r²SCAN predicts that HgSrF4 in P4/mmm has a volume of 15 Å³/atom.
r2SCAN0 predicts that Ga2AlPAs2 in I-4m2 has a calculated band-gap energy of 2.9 eV.
r²SCAN predicts that Ta5Cr in C2/m (+1% uniaxial strain along [001]) has a volume of 17 Å³/atom.
r²SCAN predicts that InAl2As2Sb in Pm has a lowest q = 0 optical phonon frequency ν_opt (minus sign if imaginary) of 32.61 1/cm.
PET-OMat-S (machine-learned potential) predicts that Be4ZnSe5 in R3m (remark: without LO-TO splitting) has a top zone-centre optical mode of 556 1/cm.
HSE predicts that SrPd2In in P63/mmc (+0.5% uniaxial strain along [11-20]) (remark: without LO-TO splitting) has a top zone-centre optical mode of 176 1/cm.
LDA gives LuScB2O6 in R-3 a volume of 10 Å³/atom.
PET-MAD-S 1.6+D3(BJ) (machine-learned potential) predicts that indium monosulfide in Pnnm ((001) in-plane biaxial strain of -1.6%) has a strain energy of 4.067 meV per atom and an avg. in-plane stress (+ = tension) of -1.761 GPa.
rVV10 predicts that 3R-tantalum diselenide (at a pressure of 2 GPa) has a lowest q = 0 optical phonon frequency ν_opt (minus sign if imaginary) of 133.1 1/cm.
MACE-MPA-0 (machine-learned potential) gives AgAuTi4 in P4/mmm a volume of 17 Å³/atom.
GGA-PBEsol predicts that IrMo2Ti in F-43m has a volume of 15 Å³/atom.
r2SCAN+D4 gives oxide argyrodite Li6PO5Br (cell parameters taken from Li6PO5Cl) a static ε_r of 9.
r2SCAN+rVV10 predicts that Hf3TaSe6Te2 in P2/m has an electronic DOS in a window of about ±0.4 eV centered on the Fermi energy of 0.282 states/eV per atom.
HSE gives HgCuLiSiS4 in I-4 a volume of 20 Å³/atom.
MS0 gives titanium diselenide in Fd-3m a heat of formation of -1.2 eV/atom.
PET-OMat-S (machine-learned potential) predicts that Al2Ru7 in P-3m1 has a lowest q = 0 optical phonon frequency ν_opt (minus sign if imaginary) of 88.25 1/cm.
BLYP gives CsKGaCl5 in Imm2 (remark: doubtful) a hole conductivity effective mass (directional harmonic mean) of 3.940 m_e.
PET-OMat-S (machine-learned potential) gives CoPS in Pmn21 (+1% uniaxial strain along [100]) a lowest q = 0 optical phonon frequency ν_opt (minus sign if imaginary) of 187.8 1/cm.
SevenNet-l3i5 (machine-learned potential) predicts that Al4ScAs5 in I-4 has a heat of formation of -0.6 eV/atom.
LC-ωPBE predicts that HfSi3C4 in Amm2 (cell parameters taken from TiSi3C4) has a calculated smallest direct gap of 7.438 eV.
LDA predicts that MoSnS2Se2 in P-6m2 has a lowest q = 0 optical phonon frequency ν_opt (minus sign if imaginary) of 39.31 1/cm.
PET-OMAD-S+D3(BJ) (machine-learned potential) gives PdYAs in F-43m a heat of formation of -1.1 eV/atom.
GGA-PBEsol gives InSc2N3 in Immm (at a pressure of 5 GPa) a volume of 11 Å³/atom.
sX-LDA gives tetraarsenic triselenide in R-3m (at a pressure of 3 GPa) a volume of 20 Å³/atom.
PET-OMAD-S (machine-learned potential) gives ScLa2Si2 in Immm a bulk modulus B_0 of 63 GPa.
r²SCAN gives Pd3Mg2Ca in P4/mmm (cell parameters taken from CaMg2Ag3) (remark: without LO-TO splitting) a top zone-centre optical mode of 233 1/cm.
rMS-RPBEl gives Ga2In2SSe3 in Cm a hole conductivity effective mass (directional harmonic mean) of 0.361 m_e.
LDA gives B4P3Sb in Amm2 (ε_[100] = +1.5%, uniaxial) a calculated band-gap energy of 0.6 eV.
r2SCAN+D3(BJ) gives Hf2ZrSSe5 in Cm (+2% biaxial strain in the (001) plane) a lowest q = 0 optical phonon frequency ν_opt (minus sign if imaginary) of 55.87 1/cm.
AM05 predicts that L12-ordered PtFe3 has a heat of formation of 0.0 eV/atom.
GGA-PBEsol gives TaAl2C3 in P-3m1 ((10-10) in-plane biaxial strain of -2%) (remark: without LO-TO splitting) a top zone-centre optical mode of 689 1/cm.
PBE0 gives magnesium cyanamide in R-3m ((11-20) in-plane biaxial strain of +2%, no out-of-plane cell relaxation) a calculated smallest direct gap of 6.585 eV.